Formula, Symmetry, Method, Result
SrAg2Br4, No. 12, r2SCAN+rVV10, Vzz at the Ag nucleus 8.66 ×10²¹ V/m²; ηQ(Ag) 0.17; Vzz at the Sr nucleus 2.98 ×10²¹ V/m²; ηQ(Sr) 0.59; size of the Sr NMR quadrupolar coupling CQ 22.0 MHz; highest pure quadrupole resonance frequency of strontium 3.56 MHz
ordered GeTe0.875Se0.125, No. 160, r2SCAN+rVV10, Vzz at the Se nucleus -7.73 ×10²¹ V/m²; ηQ(Se) 0.00
AgCSO3F3, R-3, r2SCAN+rVV10, Vzz at the Ag nucleus -5.24 ×10²¹ V/m²; ηQ(Ag) 0.00; Vzz at the C nucleus -2.98 ×10²¹ V/m²; ηQ(C) 0.00; Vzz at the S nucleus -0.58 ×10²¹ V/m²; ηQ(S) 0.00
MoPd4, I4/m, r²SCAN, Vzz at the Mo nucleus -1.72 ×10²¹ V/m²; ηQ(Mo) 0.00; size of the Mo NMR quadrupolar coupling CQ 0.914 MHz; highest pure quadrupole resonance frequency of molybdenum 0.274 MHz; Vzz at the Pd nucleus -4.61 ×10²¹ V/m²; ηQ(Pd) 0.28
PtGa, P213, r²SCAN, Vzz at the Ga nucleus -4.50 ×10²¹ V/m²; ηQ(Ga) 0.00; size of the Ga NMR quadrupolar coupling CQ 18.6 MHz; highest pure quadrupole resonance frequency of gallium 9.29 MHz
ZnMnAl4Se8, No. 81, r2SCAN+rVV10, Vzz at the Zn nucleus 0.97 ×10²¹ V/m²; ηQ(Zn) 0.00; size of the Zn NMR quadrupolar coupling CQ 2.87 MHz; highest pure quadrupole resonance frequency of zinc 0.862 MHz; Vzz at the Mn nucleus 0.83 ×10²¹ V/m²; ηQ(Mn) 0.01
Co2NiCuN, No. 123, r²SCAN, Vzz at the Co nucleus 4.92 ×10²¹ V/m²; ηQ(Co) 0.47; size of the Co NMR quadrupolar coupling CQ 50.0 MHz; highest pure quadrupole resonance frequency of cobalt 10.5 MHz; Vzz at the Ni nucleus 4.51 ×10²¹ V/m²; ηQ(Ni) 0.00
YbGa2Se4, No. 66, r2SCAN+rVV10, Vzz at the Ga nucleus -2.61 ×10²¹ V/m²; ηQ(Ga) 0.57; size of the Ga NMR quadrupolar coupling CQ 10.8 MHz; highest pure quadrupole resonance frequency of gallium 5.67 MHz
MgFe(SeO4)2, No. 119, r2SCAN+U, Vzz at the Mg nucleus -0.079 ×10²¹ V/m²; ηQ(Mg) 0.00; size of the Mg NMR quadrupolar coupling CQ 0.380 MHz; highest pure quadrupole resonance frequency of magnesium 0.114 MHz; Vzz at the Fe nucleus 21.7 ×10²¹ V/m²; ηQ(Fe) 0.00
La2Au2In3, No. 12, r²SCAN, Vzz at the La nucleus 4.89 ×10²¹ V/m²; ηQ(La) 0.47; size of the La NMR quadrupolar coupling CQ 24.4 MHz; highest pure quadrupole resonance frequency of lanthanum 5.10 MHz
K2PbCu2Br6, No. 12, r2SCAN+rVV10, Vzz at the K nucleus -0.74 ×10²¹ V/m²; ηQ(K) 0.38; size of the K NMR quadrupolar coupling CQ 1.08 MHz; highest pure quadrupole resonance frequency of potassium 0.554 MHz; Vzz at the Pb nucleus -6.81 ×10²¹ V/m²; ηQ(Pb) 0.53
C3H5LiO2, P21/c, r2SCAN+rVV10, Vzz at the Li nucleus 0.086 ×10²¹ V/m²; ηQ(Li) 0.45; size of the Li NMR quadrupolar coupling CQ 0.083 MHz; highest pure quadrupole resonance frequency of lithium 0.043 MHz
Rb2Cd3ScF12, No. 166, r²SCAN, Vzz at the Rb nucleus 0.96 ×10²¹ V/m²; ηQ(Rb) 0.00; size of the Rb NMR quadrupolar coupling CQ 3.10 MHz; highest pure quadrupole resonance frequency of rubidium 1.55 MHz; Vzz at the Cd nucleus 5.14 ×10²¹ V/m²; ηQ(Cd) 0.30
La2CuZn16, No. 160, r²SCAN, Vzz at the Cu nucleus -1.34 ×10²¹ V/m²; ηQ(Cu) 0.00; size of the Cu NMR quadrupolar coupling CQ 7.13 MHz; highest pure quadrupole resonance frequency of copper 3.57 MHz
ScIrGe, No. 189, r²SCAN, Vzz at the Sc nucleus -1.01 ×10²¹ V/m²; ηQ(Sc) 0.35; size of the Sc NMR quadrupolar coupling CQ 5.35 MHz; highest pure quadrupole resonance frequency of scandium 1.13 MHz
Hf2Ta3Ge4, No. 14, r²SCAN, Vzz at the Hf nucleus 8.81 ×10²¹ V/m²; ηQ(Hf) 0.36; size of the Hf NMR quadrupolar coupling CQ 718 MHz; highest pure quadrupole resonance frequency of hafnium 152 MHz
TlNdTe2, R-3m, r2SCAN+rVV10, Vzz at the Tl nucleus -2.22 ×10²¹ V/m²; ηQ(Tl) 0.00; Vzz at the Te nucleus 3.01 ×10²¹ V/m²; ηQ(Te) 0.00
ZnGeAs2, No. 115, r²SCAN, Vzz at the Zn nucleus -0.79 ×10²¹ V/m²; ηQ(Zn) 0.00; size of the Zn NMR quadrupolar coupling CQ 2.34 MHz; highest pure quadrupole resonance frequency of zinc 0.703 MHz; Vzz at the Ge nucleus 0.00 ×10²¹ V/m²; Vzz at the As nucleus -21.5 ×10²¹ V/m²
C32H36N2O4S2, P-1, r2SCAN+rVV10, Vzz at the N nucleus -8.06 ×10²¹ V/m²; ηQ(N) 0.05; size of the N NMR quadrupolar coupling CQ 3.98 MHz; highest pure quadrupole resonance frequency of nitrogen 3.04 MHz; Vzz at the S nucleus 15.5 ×10²¹ V/m²; ηQ(S) 0.53
Zr5Fe4Pd, No. 123, r²SCAN, Vzz at the Pd nucleus -6.01 ×10²¹ V/m²; ηQ(Pd) 0.00; size of the Pd NMR quadrupolar coupling CQ 95.9 MHz; highest pure quadrupole resonance frequency of palladium 28.8 MHz
SrHfS3, No. 148, r2SCAN+rVV10, Vzz at the Sr nucleus 1.75 ×10²¹ V/m²; ηQ(Sr) 0.00; size of the Sr NMR quadrupolar coupling CQ 12.9 MHz; highest pure quadrupole resonance frequency of strontium 2.15 MHz; Vzz at the Hf nucleus -7.55 ×10²¹ V/m²; ηQ(Hf) 0.00
W2MnB2, No. 127, r²SCAN, Vzz at the W nucleus -3.62 ×10²¹ V/m²; ηQ(W) 0.94; Vzz at the Mn nucleus -2.47 ×10²¹ V/m²; ηQ(Mn) 0.00; size of the Mn NMR quadrupolar coupling CQ 19.7 MHz; highest pure quadrupole resonance frequency of manganese 5.91 MHz
CsC4O3N2H4I, No. 2, r²SCAN, Vzz at the Cs nucleus 3.32 ×10²¹ V/m²; ηQ(Cs) 0.56; size of the Cs NMR quadrupolar coupling CQ 0.275 MHz; highest pure quadrupole resonance frequency of cesium 0.057 MHz; Vzz at the I nucleus 5.85 ×10²¹ V/m²; ηQ(I) 0.32
Ni2SnBi, No. 59, r²SCAN, Vzz at the Bi nucleus 15.6 ×10²¹ V/m²; ηQ(Bi) 0.27; size of the Bi NMR quadrupolar coupling CQ 159 MHz; highest pure quadrupole resonance frequency of bismuth 26.4 MHz
TlCrBrCl2, No. 123, r2SCAN+U+rVV10, Vzz at the Cl nucleus 12.5 ×10²¹ V/m²; ηQ(Cl) 0.08; size of the Cl NMR quadrupolar coupling CQ 24.7 MHz; highest pure quadrupole resonance frequency of chlorine 12.4 MHz
CoPd2Al8, No. 12, r²SCAN, Vzz at the Co nucleus -5.03 ×10²¹ V/m²; ηQ(Co) 0.86; size of the Co NMR quadrupolar coupling CQ 51.1 MHz; highest pure quadrupole resonance frequency of cobalt 10.1 MHz; Vzz at the Pd nucleus 4.11 ×10²¹ V/m²; ηQ(Pd) 0.41
CrNpOS2, No. 12, r²SCAN, Vzz at the O nucleus 3.47 ×10²¹ V/m²; ηQ(O) 0.41; size of the O NMR quadrupolar coupling CQ 2.15 MHz; highest pure quadrupole resonance frequency of oxygen 0.625 MHz
Sr2HgF6, No. 71, r²SCAN, Vzz at the Sr nucleus -0.42 ×10²¹ V/m²; ηQ(Sr) 0.06; size of the Sr NMR quadrupolar coupling CQ 3.11 MHz; highest pure quadrupole resonance frequency of strontium 0.518 MHz
Sr2ScPd4Ge3, No. 115, r²SCAN, Vzz at the Sr nucleus 2.43 ×10²¹ V/m²; ηQ(Sr) 0.24; size of the Sr NMR quadrupolar coupling CQ 17.9 MHz; highest pure quadrupole resonance frequency of strontium 2.97 MHz; Vzz at the Sc nucleus 3.02 ×10²¹ V/m²; ηQ(Sc) 0.00
La2Co2Ge2C, C2/m, r²SCAN, Vzz at the C nucleus -2.85 ×10²¹ V/m²; ηQ(C) 0.12
Ti3AlB4, No. 47, r²SCAN, Vzz at the Al nucleus -0.48 ×10²¹ V/m²; ηQ(Al) 0.10; size of the Al NMR quadrupolar coupling CQ 1.69 MHz; highest pure quadrupole resonance frequency of aluminum 0.506 MHz
La2MnIn8, No. 123, r²SCAN, Vzz at the La nucleus -0.95 ×10²¹ V/m²; ηQ(La) 0.00; size of the La NMR quadrupolar coupling CQ 4.75 MHz; highest pure quadrupole resonance frequency of lanthanum 1.02 MHz; Vzz at the Mn nucleus -1.00 ×10²¹ V/m²; ηQ(Mn) 0.00